Simulation summary

GaNb4Sb2 (space group I4/mcm, No. 140), (1 0 1) face, 8.9 Å film by HISS => work function 4.13 eV
CaMnRuSi2 (space group I-4m2, No. 119), (1 0 0) face, 7.9 Å film by GGA-PBEsol => work function 4.16 eV